First-principles data

According to DFT-r2SCAN, Rh on Ge's site in diamond-cubic Ge (space group Fd-3m) (charge -1) (remark: rough, as its electronic state depends on the k-points) has a dNN(Rh–Ge) of 2.34 Å, a radial force constant of the shortest Rh–Ge pair of 10.0 eV/Å², a d(Rh–Ge) for the 2nd–3rd nearest Ge atoms of 2.35 Å, a bond-stretching force constant between rhodium and each of its 2nd to 3rd closest germanium atoms of 8.9 eV/Å², a Rh–Ge distance (4th nearest Ge atom) of 2.37 Å and a Rh–Ge stretching force constant for the 4th nearest Ge atom of 9.3 eV/Å².